Computed values

* 4H-carborundum [P63mc], Cl_C–P_Si, 4H polytype, charge +1, spin 1/2, on the hexagonal site of C and the hexagonal site of Si, about Cs symmetry, nucleus: Si with 4 C at 1.88 to 1.90 Å, 2.65 Å from the atom with the most spin, mean of 2 alike: DD-PBE0 on HSE06 geometries (remark: the isotropic part lacks core polarization) ²⁹Si Fermi contact term -25.8 MHz, ²⁹Si anisotropic hyperfine parameter b (with A∥ = a + 2b) -1.20 MHz